DFT results

macedonite (PbTiO3), point defect Ce_Ti, with 25% cerium by HSE06 (remark: doubtful) → cell parameter along the c axis 4.855 angstrom
LiYB4H16 (space group P-42m) by r2SCAN+D3(BJ) (remark: doubtful) → cell parameter along the c axis 5.446 angstrom
LiLa2FeO6 (space group R-3), point defect S_O, with 16.7% sulfur by HSE06 (remark: not the ground state) → cell parameter along the c axis 13.39 angstrom, avg. dopant–NN distance (2 neighbors) 2.481 angstrom, change in average atomic volume 21.80 %
TiIrGa5 (space group P4/mmm), point defect Si_Ga (11-fold site), with 20% silicon by r2SCAN → cell parameter along the c axis 6.406 angstrom, avg. dopant–NN distance (11 neighbors) 2.762 angstrom, change in average atomic volume -1.465 %
Ti5Sn3 (space group P6_3/mcm), point defect La_Ti (15-fold site), site fraction 1/20 by r2SCAN → cell parameter along the c axis 5.483 angstrom, avg. dopant–NN distance (15 neighbors) 3.347 angstrom, change in average atomic volume 3.115 %
tetragonal spinel ZnV2O4, point defect Pb_V, site fraction 1/8 by PBEsol → cell parameter along the c axis 8.404 angstrom, avg. dopant–NN distance (6 neighbors) 2.373 angstrom, change in average atomic volume 2.527 %
Zn2SiO4 (space group I-42d), point defect Pt_Zn, site fraction 1/8 by HSE06 → cell parameter along the c axis 6.485 angstrom, avg. dopant–NN distance (4 neighbors) 2.175 angstrom, change in average atomic volume 1.057 %
MoBiF6 (space group R-3), point defect Pb_Bi, site fraction 1/4 by r2SCAN → cell parameter along the c axis 15.54 angstrom, avg. dopant–NN distance (6 neighbors) 2.447 angstrom
O1-NiO2, point defect P_O, site fraction 1/18 by r2SCAN+D3(BJ) (remark: doubtful) → cell parameter along the c axis 4.256 angstrom, change in average atomic volume -0.640 %
Y3Pd8Au (space group Cm), Ag substituting for Pd (site 4 of 4), 1 in 24 by r2SCAN → cell parameter along the c axis 9.357 angstrom, avg. dopant–NN distance (12 neighbors) 2.905 angstrom, change in average atomic volume 0.359 %
In3GaAs3Sb (space group R3m), point defect Ge_Ga, site fraction 1/4 by r2SCAN (remark: doubtful: two programs disagree under PBEsol) → cell parameter along the c axis 42.42 angstrom
Mg4Au3As (space group R-3m), point defect Cd_Au (14-fold site), site fraction 1/12 by r2SCAN (remark: doubtful) → cell parameter along the c axis 23.68 angstrom